Crystal & Symmetry & Method & Result \\
\hline
HfScSr$_2$O$_6$ & C2/m & r2SCAN meta-GGA & number of 3d electrons per scandium atom in filled states 1.2; occupied Sc 3d band center relative to the Fermi level -2.22 eV; number of 5d electrons per hafnium atom in filled states 1.8; occupied Hf 5d band center relative to the Fermi level -2.64 eV; number of 2p electrons per oxygen atom in filled states 5.0; occupied O 2p band center relative to the Fermi level -1.59 eV \\
GeSiO$_4$ & I-4 & r2SCAN meta-GGA & number of 2p electrons per oxygen atom in filled states 5.1; occupied O 2p band centre relative to the VBM -1.98 eV \\
K2Cd(SeO3)2 & R-3m & r2SCAN meta-GGA & number of 2p electrons per oxygen atom in filled states 5.0; occupied O 2p band centre relative to the VBM -2.28 eV \\
CsYSe$_2$O$_8$ & P-3 & r2SCAN meta-GGA & number of 5p electrons per cesium atom in filled states 6.0; occupied Cs 5p band centre relative to the VBM -5.12 eV; number of 4d electrons per yttrium atom in filled states 1.1; occupied Y 4d band centre relative to the VBM -3.02 eV; number of 4p electrons per selenium atom in filled states 1.4; occupied Se 4p band centre relative to the VBM -5.00 eV \\